DFT results

When a neutral Al-on-Ni antisite (Al_Ni) in tetragonal VNi2Al (space group P4/mmm, tetragonal) (supercell size: 32 atoms) is calculated with r²SCAN, the average DOS within approximately ±0.4 eV of the Fermi level is 0.846 states/eV per atom.
We ran r²SCAN on a Ni substitutional on Ag (Ni_Ag) (site 1 of 2) in tetragonal PtAu5Ag4 (space group P4/mmm, tetragonal) (substitution level 1/16) and found that its average DOS within approximately ±0.4 eV of the Fermi level is 0.391 states/eV per atom.
When trigonal Nb4V2CN5 (space group P3m1, trigonal) is calculated with SG4, the average DOS within approximately ±0.4 eV of the Fermi level is 0.364 states/eV per atom.
When a Ni substitutional on Ag (Ni_Ag) in B11 TiAg (doped with 12.5% nickel) is calculated with r²SCAN, the average DOS within approximately ±0.4 eV of the Fermi level is 0.549 states/eV per atom.
When ZrTe (space group P-6m2) is calculated with BLYP, the average DOS within approximately ±0.4 eV of the Fermi level is 0.322 states/eV per atom.
When an Au substitutional on Pd (Au_Pd) (8-fold site) in tetragonal BaPd3Ga4 (space group P4/mmm, tetragonal) (doped with 8.33% gold) is calculated with SG4, the average DOS within approximately ±0.4 eV of the Fermi level is 0.458 states/eV per atom.
When hexagonal ruthenium monoboride (space group P-6m2, hexagonal) is calculated with AM05, the average DOS within approximately ±0.4 eV of the Fermi level is 0.311 states/eV per atom.
When Ni2AgIn (space group P-3m1) is calculated with HSE, the average DOS within approximately ±0.4 eV of the Fermi level is 0.443 states/eV per atom.